| crystal | space group | system | functional | remark | result |
|---|---|---|---|---|---|
| CuCo(11-20) slab | #166 | 7.4 Å film | rev-vdW-DF2 | - | calculated energy band gap 0.00 eV |
| Fe2CsS3 | #12 | neutral Cs vacancy defect (VCs), 24-atom cell | r2SCAN meta-GGA | doubtful | total magnetization of the cell 0.002 μ_B; max. atomic spin moment ms 2.655 μ_B |
| MnSn2Te4(110) slab | #12 | 11.7 Å film | DFT (PBEsol) | - | average DOS within approximately ±0.2 eV of the Fermi level 0.433 states/eV per atom; spin polarisation near the Fermi level 14.20 %; max. atomic spin moment ms 3.768 μ_B |
| ordered W0.25Mo0.75 | #10 | neutral W vacancy defect (VW), 32-atom cell | r2SCAN meta-GGA | - | average DOS within approximately ±0.4 eV of the Fermi level 0.556 states/eV per atom |
| Ga2Mg(0001) slab | #194 | 6.8 Å film | mBEEF | doubtful: it includes the strain energy of another functional's geometry | surface energy per unit area 1.35 J m⁻² |
| Rh2BaSi2(010) slab | #14 | 13.3 Å film | BEEF-vdW | - | average DOS within approximately ±0.2 eV of the Fermi level 0.428 states/eV per atom |
| Nb14MoIn | P4/mmm | - | HSE06 hybrid DFT | - | average DOS within approximately ±0.4 eV of the Fermi level 0.838 states/eV per atom |
| Bi4Sb2SeTe8 | #8 | 2D sheet, 1 layer | sX-LDA | doubtful | CBM depth below vacuum 4.73 eV |
| Zn6Cu5(010) slab | #71 | 9.4 Å film | HSE06 hybrid DFT | doubtful | average DOS within approximately ±0.2 eV of the Fermi level 0.239 states/eV per atom |
| ordered GeSe0.75Te0.25 | #11 | 2D sheet, 1 layer | HSE06 hybrid DFT | - | CBM depth below vacuum 3.14 eV |
| AlGa3Se3S | #186 | Al-site Ge (GeAl), 1 in 6 | rVV10 | doubtful | total magnetization of the cell 0.250 μ_B; max. atomic spin moment ms 0.039 μ_B |
| Ba4Se2IBr | #10 | Se-site S (SSe) (site 2 of 2), 1 in 8 | DFT (PBEsol) | - | average DOS within approximately ±0.4 eV of the Fermi level 0.432 states/eV per atom |
| 3C-GeC | - | - | DFT (PBEsol) | - | V/N 12.0 Å3/atom |
| CuTiHf(110) slab | #107 | 4.3 Å film | r2SCAN meta-GGA | - | average DOS within approximately ±0.2 eV of the Fermi level 1.536 states/eV per atom |
| double perovskite NiMoBa2O6 | #225 | neutral interstitial Li atom (Li_i), 40-atom cell, from the pure elements | r²SCAN+rVV10 | not the ground state | formation energy E_f 1.04 eV |
| InZnZr2(100) slab | #139 | 10.8 Å film | DFT-LDA | doubtful: it includes the strain energy of another functional's geometry | surface energy per unit area 1.70 J m⁻² |